Simulation summary

NbPt2SeS2Te3 (Cm, no. 8) | HSE06 (remark: doubtful: it includes the strain energy of another functional's geometry) | E_mix (ref. NbPt2Se3Te3 and NbPt2S3Te3, both Cm): -10.05 meV atom⁻¹